Simulation summary

According to r2SCAN shifted to the HSE06 gap, triclinic Zn4NiSe5 (space group #1) has a theoretical onset above band gap of 0.18 eV, an onset of direct absorption at 10 per μm of 2.51 eV, a direct absorption at 589 nm of 3.1 per μm and an efficiency of an ideal solar cell 0.5 μm thick by direct absorption of 19.7 %.

At the r2SCAN+rVV10 shifted to the HSE06 gap level, orthorhombic La2CuGaSe5 (space group #36) shows a theoretical onset above band gap of 0.30 eV, an onset of direct absorption at 10 per μm of 2.59 eV, a direct absorption at 589 nm of 4.1 per μm and an efficiency of an ideal solar cell 0.5 μm thick by direct absorption of 26.4 %.

According to r2SCAN+rVV10 shifted to the HSE06 gap, monoclinic Cs2NiCrSe4 (space group #15) has a theoretical onset above band gap of 0.01 eV, an onset of direct absorption at 10 per μm of 2.09 eV and an efficiency of an ideal solar cell 0.5 μm thick by direct absorption of 31.9 %.

According to r2SCAN+rVV10 shifted to the HSE06 gap, triclinic C4H10CaN8O6 (space group #2) has a theoretical onset above band gap of 0.06 eV, an onset of direct absorption at 10 per μm of 3.20 eV, a direct absorption at 589 nm of 0.00 per μm and an efficiency of an ideal solar cell 0.5 μm thick by direct absorption of 5.3 %.

According to r2SCAN shifted to the HSE06 gap, monoclinic Li2AgPaS4 (space group #10) has a theoretical onset above band gap of 0.38 eV, an onset of direct absorption at 10 per μm of 2.19 eV, a direct absorption at 589 nm of 8.4 per μm and an efficiency of an ideal solar cell 0.5 μm thick by direct absorption of 23.6 %.

At the r2SCAN+rVV10 shifted to the HSE06 gap level, Cs2BeCrSe4 (space group Fddd) shows a theoretical onset above band gap of 0.04 eV, an onset of direct absorption at 10 per μm of 1.82 eV, a direct absorption at 589 nm of 5.5 per μm and an efficiency of an ideal solar cell 0.5 μm thick by direct absorption of 30.0 %.

At the r2SCAN shifted to the HSE06 gap+SOC level, trigonal Rb3Pb2SnCl9 (space group #164) shows a theoretical onset above band gap of 0.18 eV, an onset of direct absorption at 10 per μm of 2.62 eV, a direct absorption at 589 nm of 3.0 per μm and an efficiency of an ideal solar cell 0.5 μm thick by direct absorption of 27.8 %.

According to r2SCAN+rVV10 shifted to the HSE06 gap, monoclinic KUI6 (space group #12) has a theoretical onset above band gap of 0.12 eV, an onset of direct absorption at 10 per μm of 2.05 eV, a direct absorption at 589 nm of 11 per μm and an efficiency of an ideal solar cell 0.5 μm thick by direct absorption of 24.8 %.

At the r2SCAN shifted to the HSE06 gap level, BaAu2P4 (space group Fddd) shows a theoretical onset above band gap of 0.63 eV, an onset of direct absorption at 10 per μm of 2.00 eV, a direct absorption at 589 nm of 16 per μm and an efficiency of an ideal solar cell 0.5 μm thick by direct absorption of 13.5 %.

According to r2SCAN shifted to the HSE06 gap, YPaV2O8 (space group I-4m2) has a theoretical onset above band gap of 0.12 eV, an onset of direct absorption at 10 per μm of 1.84 eV, a direct absorption at 589 nm of 9.5 per μm and an efficiency of an ideal solar cell 0.5 μm thick by direct absorption of 27.9 %.

At the r2SCAN shifted to the HSE06 gap level, monoclinic Na2BePH (space group #11) shows a theoretical onset above band gap of 0.15 eV, an onset of direct absorption at 10 per μm of 2.69 eV, a direct absorption at 589 nm of 0.00 per μm and an efficiency of an ideal solar cell 0.5 μm thick by direct absorption of 8.9 %.

At the r2SCAN shifted to the HSE06 gap level, orthorhombic CaBeZr2N4 (space group #63) shows a theoretical onset above band gap of 0.74 eV, an onset of direct absorption at 10 per μm of 2.63 eV, a direct absorption at 589 nm of 0.71 per μm and an efficiency of an ideal solar cell 0.5 μm thick by direct absorption of 13.3 %.

According to r2SCAN shifted to the HSE06 gap, rhombohedral NaAg(CO3)2 (space group #148) has a theoretical onset above band gap of 0.00 eV, an onset of direct absorption at 10 per μm of 1.36 eV, a direct absorption at 589 nm of 61 per μm and an efficiency of an ideal solar cell 0.5 μm thick by direct absorption of 33.6 %.

According to r2SCAN+rVV10 shifted to the HSE06 gap, tetragonal Na2AmCl6 (space group #136) has a theoretical onset above band gap of 0.04 eV, an onset of direct absorption at 10 per μm of 2.56 eV, a direct absorption at 589 nm of 2.4 per μm and an efficiency of an ideal solar cell 0.5 μm thick by direct absorption of 21.5 %.

According to r2SCAN shifted to the HSE06 gap, orthorhombic LiPaVS4 (space group #74) has a theoretical onset above band gap of 0.16 eV, an onset of direct absorption at 10 per μm of 2.21 eV, a direct absorption at 589 nm of 6.0 per μm and an efficiency of an ideal solar cell 0.5 μm thick by direct absorption of 21.7 %.

According to r2SCAN+rVV10 shifted to the HSE06 gap, monoclinic K2TlPaTe4 (space group #10) has a theoretical onset above band gap of 0.60 eV, an onset of direct absorption at 10 per μm of 2.23 eV, a direct absorption at 589 nm of 3.7 per μm and an efficiency of an ideal solar cell 0.5 μm thick by direct absorption of 17.1 %.